First-principles data

dimolybdenum nitride (Mo₂N) [I4₁/amd]
functional: DFT-r2SCAN
remark: not checked against measurements
bulk ballistic conductance per area at 300 K (along [1-1-1]): 0.890 ×10¹⁵ S/m²

Sr4Hf3O10 [P21/c]
functional: DFT (LDA)
remark: the Ruddlesden-Popper cell can't hold tilts that may lower it
static permittivity (at 0 K): 24.4

gas-phase reaction Ti(NH2)3(NMe2) → Ti(NH2)3 + NMe2
functional: ωB97M(2)//PBE0-D3(BJ)
remark: not checked against measurements
bond dissociation enthalpy at 298 K: 320.9 kJ/mol

diamond cubic Si [Fd-3m], Bi on Si's site
functional: DD-RSH-CAM
distance from the Bi atom to its nearest neighbour, Si (charge +1): 2.59 Å
displacement of the Bi atom from the lattice site (charge +1): 0.05 Å
distance from the Bi atom to its nearest neighbour, Si (charge 0): 2.60 Å
displacement of the Bi atom from the lattice site (charge 0): 0.05 Å

the gas-phase reaction Nb(NtBu)Et3 → Nb(NtBu)HEt2 + C2H4
functional: CCSD(T)//PBE0-D3(BJ)
remark: not checked against measurements
reaction enthalpy at 298 K: 110.0 kJ/mol

wurtzite GaN with Zn on 25% of the cation sites and W on 8.33% of the cation sites, stress-free, one quasi-random Ga32Zn12W4N48 cell
functional: DFT-HSE06
remark: this method missed its lab check
calculated band gap (counting any defect levels): 1.39 eV

bare W(110), reaction Hf(NMe2)4 → C8H23HfN4* + H* (by C-H scission; Hf(NMe2)4 = tetrakis(dimethylamido)hafnium) at a full inhibitor layer of butyl(dimethylamino)dimethylsilane (bound by SiMe2(nBu)(NMe2) → SiC8H20N* + ½ H2; 2.0 per nm²), less one molecule per cell,, 1.48 nm² cell
functional: optB88-vdW//r2SCAN+rVV10
remark: not checked against measurements
transition-state energy (relative to the separated reactants): -0.13 eV
activation barrier (from the adsorbed state): 0.91 eV
shift of the transition-state energy by the inhibitor (inhibited less uninhibited surface, each at its best site): 2.80 eV

surface reaction CH₃CH₂CHC(ads) → CH₃CHCHC(ads) + H(ads) on C49-TiSi₂(021) with Si termination (lattice parameters a < c < b)
functional: harmonic transition-state theory on RPBE//rev-vdW-DF2
log10 of the forward rate constant in s⁻¹ (200 °C): 4.4
log10 of the forward rate constant in s⁻¹ (300 °C): 6.0
log10 of the forward rate constant in s⁻¹ (400 °C): 7.0
log10 of the backward rate constant in s⁻¹ (300 °C, per site at unit coverages): 6.9